Task: estimate the r2SCAN-L result for monoclinic Ba₂AgAuO₄ [C2/m] (remark: doubtful: the cell and its end members may not have kept one structure).
Answer: alloy formation enthalpy from the C2/m parent compounds BaAuO₂ and BaAgO₂ 43.73 meV per atom

Task: estimate the r2SCAN+rVV10 result for tetragonal Ag₂CoSiO₄ [I4̄2m].
Answer: E_form -1.5 eV per atom

Task: estimate the r2SCAN result for ZrTaWMo [Pm].
Answer: calculated band gap 0.0 eV

Task: estimate the HSE06 result for tetragonal Y₂Ti₂GeSi [P4mm].
Answer: DOS near EF (about ±0.2 eV) 0.731 states/eV per atom

Q: What does LDA give for monoclinic In₅Ge [P2/m]?
A: The DOS near EF (about ±0.4 eV) is 0.433 states/eV per atom.

Task: estimate the HSE06 result for tetragonal Ti₂NbB₂ [P4/mbm] (remark: without LO-TO splitting).
Answer: highest Γ-point phonon frequency 677 cm-1

Task: estimate the RPA@r2SCAN result for rhombohedral Pd₄Ag₃Au [R3̄m].
Answer: E_form -0.1 eV per atom

Task: estimate the LDA result for orthorhombic Cs₃Au₂I [Immm].
Answer: effective mass of electrons 0.48 m_e

Q: What does SevenNet-l3i5 (machine-learned potential) give for tetragonal ZrVAs [I4/mmm] (remark: without LO-TO splitting)?
A: The highest Γ-point phonon frequency is 277 cm-1.

Q: What does WC give for hexagonal ZnS (under uniaxial strain of +2.4% in the [112̄0] direction)?
A: The calculated direct gap Eg,dir is 1.962 eV.
In experiments on unstrained ZnS (2H, P63mc), the band gap is 3.91 eV (2 K, gap at Gamma).

Task: estimate the LDA result for monoclinic In₂AlGaP₂Sb₂ [Cm].
Answer: E_form -0.2 eV per atom

Task: estimate the r2SCAN+rVV10 result for tetragonal CoNiP [P4/nmm].
Answer: DOS near EF (about ±0.2 eV) 0.235 states/eV per atom

Task: estimate the PBEsol result for cubic LiCaCoH₆ [F4̄3m] (+2% (110) biaxial strain).
Answer: volume per atom 9 A^3/atom

Task: estimate the MACE-MPA-0+D3(BJ) (machine-learned potential) result for Ca3BeN2O [P4/mmm].
Answer: bulk modulus K 102 GPa

Task: estimate the PBEsol result for monoclinic YH₂S₂Cl [P2₁/m].
Answer: E_form -1.2 eV per atom

Task: estimate the PBEsol result for monoclinic Sn₂O₃ [P2₁/c] (-2.25% (001) biaxial strain).
Answer: calculated band gap 1.3 eV